Simulation summary

Compound & Symmetry & Case & Method & Result \\
\hline
Ta5W3 & P4/mmm & neutral W-on-Ta antisite (site 1 of 3), 32-atom cell & HSE06 & N(E) within ~0.4 eV of E_F 0.729 states/eV per atom \\
LiCuAg3Zn4 & Imm2 & - & LDA & N(E) within ~0.4 eV of E_F 0.270 states/eV per atom \\
V3Mo4 & R-3 & Fe substituting for Mo (next to 2 Mo and 6 V), 1 in 16 & HSE06 & N(E) within ~0.4 eV of E_F 0.501 states/eV per atom \\
Sc4Ir2PdZn & R-3m & - & r²SCAN & N(E) within ~0.4 eV of E_F 0.511 states/eV per atom \\
Ti12SnPb3 & Imm2 & - & PBEsol & N(E) within ~0.4 eV of E_F 1.208 states/eV per atom; modulus of rigidity (Hill average) 36.03 GPa; E_VRH 98.25 GPa; highest Γ-point phonon frequency of the simulation cell 272.6 cm^-1; mixing energy relative to Ti3Sn and Ti3Pb in the Cmcm structure 0.437 meV per atom; Voigt-Reuss-Hill Poisson ratio ν_VRH 0.363 \\
Fe2Sn13 & P-1 & - & r²SCAN & N(E) within ~0.4 eV of E_F 0.469 states/eV per atom \\
tetragonal Y5Si3 & I4/mcm, #140 & - & HSE06 & N(E) within ~0.4 eV of E_F 0.843 states/eV per atom \\
VBr2I & Cmcm & neutral Br vacancy, 32-atom cell & HSE06+D3(BJ) & N(E) within ~0.4 eV of E_F 0.032 states/eV per atom; spin polarization near the Fermi level 98.79 %; M_tot per cell 17 μB; largest on-site spin moment 2.207 μB \\
trigonal Sn6Cu3Au2Co & P3m1, #156 & Cd atom occupying a Cu lattice site (next to 1 Co, 1 Cu and 6 Sn), 1 out of 9 & PBEsol & N(E) within ~0.4 eV of E_F 0.440 states/eV per atom \\
tetragonal Al4Ga3MgBa2 & P-4m2, #115 & - & PBEsol & N(E) within ~0.4 eV of E_F 0.291 states/eV per atom \\
rhombohedral Mo4C3 & R3m, #160 & neutral missing Mo atom (site 3 of 4), simulation box of 28 atoms & PBEsol & N(E) within ~0.4 eV of E_F 0.573 states/eV per atom \\
Ba6GaSb2 & P31m & - & PBEsol & N(E) within ~0.4 eV of E_F 0.982 states/eV per atom \\
orthorhombic MoW6Nb & Cmmm, #65 & - & HSE06 & N(E) within ~0.4 eV of E_F 0.318 states/eV per atom \\
1T-silicon ditelluride & P-3m1, #164 & C atom occupying a Si lattice site, 1 out of 9 & vdW-DF-C09 & N(E) within ~0.4 eV of E_F 0.440 states/eV per atom \\
PdSeS & P3m1 & - & LDA & N(E) within ~0.4 eV of E_F 0.374 states/eV per atom \\
paramontroseite vanadium(IV) oxide & Pnma, #62 & Cl atom occupying an O lattice site (site 1 of 2), 1 out of 16 & PBEsol & N(E) within ~0.4 eV of E_F 0.539 states/eV per atom; spin polarization near the Fermi level 82.42 %; M_tot per cell 9 μB; largest on-site spin moment 1.207 μB \\
trigonal Ga2Ni2LaMg & P-3m1, #164 & neutral antisite Mg on the Ni sublattice, simulation box of 24 atoms & HSE06 & N(E) within ~0.4 eV of E_F 0.467 states/eV per atom \\
Fe5Co2Ni & I4/mmm & - & OFR2 & N(E) within ~0.4 eV of E_F 0.748 states/eV per atom; spin polarization near the Fermi level -56.44 %; largest on-site spin moment 2.748 μB \\
HfTa4Si3 & I4/mcm & - & optB88-vdW & N(E) within ~0.4 eV of E_F 0.582 states/eV per atom \\
tetragonal BiGaNi5 & P4/mmm, #123 & In atom occupying a Bi lattice site, 1 out of 4 & vdW-DF2 & N(E) within ~0.4 eV of E_F 0.815 states/eV per atom \\
perovskite strontium ferrate(IV) & - & Ni atom occupying a Fe lattice site, 1 out of 8 & r²SCAN & N(E) within ~0.4 eV of E_F 0.130 states/eV per atom; spin polarization near the Fermi level 21.93 %; M_tot per cell 27.7 μB; largest on-site spin moment 3.212 μB \\
orthorhombic TaHf3SiC & Aem2, #39 & - & MS2 & N(E) within ~0.4 eV of E_F 0.417 states/eV per atom \\
Cu5AlP & P4/mmm & neutral Al vacancy, 28-atom cell & LDA & N(E) within ~0.4 eV of E_F 0.314 states/eV per atom \\
tetragonal Pd4MgSr2Si3 & P-4m2, #115 & - & rev-vdW-DF2 & N(E) within ~0.4 eV of E_F 0.523 states/eV per atom \\